Calculations on defect complex V_O + 2 H near the heterointerface of an amorphous HfO2 film on amorphous SiO2 (within non-crystalline HfO2, 2.7 Å from interface no. 1) with HISS (remark: one site in one model; includes a wider rearrangement of the stack; a lower structure may be missing; the passivant doesn't stay bonded at the defect; not checked against measurements) yield an energy required to remove 2 H as free atoms, with E_F at the VBM of amorphous HfO2 of 11.23 eV.